First-principles data

[SCAN+rVV10] Al2SnI6 [R3]: atomic volume = 40.6 Å³/atom
[r2SCAN+D3(BJ)] C₄H₁₁NO₂S [Pmn2₁], [100], [001] shear strain component = +1.12%: calculated minimum direct band gap = 6.949 eV
[rVV10] C₇H₄Br₂Se [P2₁/m]: atomic volume = 14.2 Å³/atom
[HSE06+D3(BJ)] C2H2N2O [Pnma]: calculated bandgap energy = 5.34 eV
[DFT (PBEsol)] Sr₂LuBiO₆ [C2/m]: Debye characteristic temperature from elastic data = 399.9 K
[DFT (PBEsol)] CrAu4 [C2/m]: lattice parameter a = 9.054 angstrom, unit cell dimension b = 3.977 angstrom, length of lattice vector c = 6.399 angstrom, ρ = 16.97 g cm⁻³, mean distance to the closest neighbouring atom = 2.815 angstrom, conventional unit-cell parameter β = 134.5 deg
[DFT (r2SCAN)] In₃Sc₂N₅ [C2/m]: atomic volume = 12.2 Å³/atom
[HSE06+D3(BJ)] VCl₃ [C2/m]: magnetic moment = 0.50 Bohr magnetons per atom
[DFT (r2SCAN)] ZrReS₄, atomically thin sheet: N(E) within ~0.2 eV of EF = 0.226 states/eV per atom
[DFT (r2SCAN)] Hf4CrN5 [R-3m]: magnetic moment = 0.22 Bohr magnetons per atom
[PET-OMat-S (machine-learned potential)] WMo₂Ru₂ [I4mm]: C44 = 76.37 GPa, Poisson's ratio (Voigt–Reuss–Hill average) = 0.371, polycrystalline longitudinal sound velocity = 5.106 km/s, aggregate shear-wave velocity VS = 2.309 km/s, Debye characteristic temperature from elastic data = 311.7 K
[DFT (PBEsol)] Al₂SSe₂ [Cc], under uniaxial strain of +0.5% in the [001] direction: electron band mass = 0.22 m0
[DFT-LDA] PbCd₅Se₄Te₂ [P3m1] (remark: doubtful: the gap is so narrow that the bands may be inverted): electron band mass = 0.14 m0
[AM05] Na₂TlFeO₄ [P2/m]: max. atomic spin moment ms = 3.865 μB
[DFT (PBEsol)] PuS [P6₃/mmc], initially NiAs-type: ρ = 10.64 g cm⁻³, mean distance to the closest neighbouring atom = 2.785 angstrom, lattice parameter a = 3.853 angstrom, length of lattice vector c = 6.706 angstrom, shortest Pu nearest-neighbor distance = 2.785 angstrom; vs lab value: PuS (NaCl type, Fm-3m): density = 10.6 g/cm³ (from X-ray cell)
[DFT-LDA] MgZnC [P4₂22]: electron band mass = 0.10 m0